DFT results

[DFT-PBEsol] hexagonal S2ScTl [P6_3/mmc], Hg_Tl center, 1 out of 8: substitutional energy = 1.16 eV
[DFT-r2SCAN] trigonal C6NbSi5 [P3m1], P_C center (site 4 of 6), 1 out of 24: substitutional energy = 1.75 eV
[rev-vdW-DF2] trigonal ordered W0.5Mo0.5S0.5Te1.5 [P3m1], Al_Mo center, 1 out of 4: substitutional energy = 1.95 eV
[AM05] orthorhombic CGe3Si4 [Amm2], P_Ge center (site 2 of 2), 1 out of 12 (remark: doubtful: it includes the strain energy of another functional's geometry): substitutional energy = -0.82 eV
[DFT-PBE] monoclinic Al3Ti [C2/m], Ta_Ti center, 1 out of 8: substitutional energy = 0.61 eV
[PET-OMat-S (machine-learned potential)] Si2CGe [P3m1], Sb substituting for Si (3-fold site), 1 in 18: substitutional energy = 1.21 eV
[r²SCAN+rVV10] tetragonal CuGaS4Zn2 [I-42m], Al_Zn center, 1 out of 8: substitutional energy = 1.19 eV
[PET-OMat-S (machine-learned potential)] orthorhombic Mo3NbS8 [Pmm2], Bi_Mo center (site 1 of 3), 1 out of 6 (remark: doubtful: it includes the strain energy of another functional's geometry): substitutional energy = 5.66 eV
[DFT-PBE] cubic AlOs2Ta [Fm-3m], Ga_Al center, 1 out of 8 (remark: doubtful: it includes the strain energy of another functional's geometry): substitutional energy = 1.03 eV
[DFT-PBE] D019 Co3Mo [P6_3/mmc], Ru_Co center, 1 out of 18: substitutional energy = 0.16 eV
[PET-OMat-S (machine-learned potential)] hexagonal MoS2Se2V [P-6m2], Cl_S center, 1 out of 8 (remark: doubtful: it includes the strain energy of another functional's geometry): substitutional energy = -0.72 eV
[DFT-PBE] trigonal Cl6CuLi5 [P3m1], Mg_Li center (site 2 of 5), 1 out of 15: substitutional energy = 2.72 eV
[PBE+D3] trigonal ordered In0.25Ga0.75Se0.75S0.25 [P3m1], I_Se center (site 1 of 3), 1 out of 12 (remark: doubtful: it includes the strain energy of another functional's geometry): substitutional energy = 1.10 eV
[DFT-r2SCAN] WS2, In substituting for W in a sheet, 1 in 12 (remark: doubtful: it includes the strain energy of another functional's geometry): substitutional energy = 4.91 eV
[PW91] Cu3AsSe4 [I-42m], Zn substituting for Cu (site 1 of 2), 1 in 12 (remark: doubtful: it includes the strain energy of another functional's geometry): substitutional energy = -0.92 eV
[TPSS] PbSiC2 [P-4m2], Sb substituting for Pb, 1 in 8 (remark: doubtful: it includes the strain energy of another functional's geometry): substitutional energy = -0.33 eV